| Formula | Method | Remark | Result |
|---|---|---|---|
| surface reaction CH₃CCH_ads → CH₃CC_ads + H_ads on single-crystal Mo(321) | harmonic transition-state theory on rev-vdW-DF2 | this method missed its lab check on barriers | log10 of the forward rate constant in s⁻¹ (200 °C) 7.6; log10 of the forward rate constant in s⁻¹ (300 °C) 8.6; log10 of the forward rate constant in s⁻¹ (400 °C) 9.3; log10 of the backward rate constant in s⁻¹ (300 °C, per site at unit coverages) 4.5; log10 of the reaction probability per collision from the gas (300 °C) 0.0 |
| the reaction Ru(cyclo[CH2CHCHCHCHCH])(CO)3* → Ru(CO)3* + cyclo[CH2CHCHCHCHCH]* on Ru(10-15) | harmonic transition-state theory on RPBE//rev-vdW-DF2 | - | log10 of the forward rate constant in s⁻¹ (200 °C) 10.8; log10 of the forward rate constant in s⁻¹ (300 °C) 11.2; log10 of the forward rate constant in s⁻¹ (400 °C) 11.5; log10 of the backward rate constant in s⁻¹ (300 °C, per site at unit coverages) -2.3 |